DFT results

compound	symmetry	theory	volume [Å³/atom]
Fe4La3SrO12	P21/m	r2SCAN+U	12.0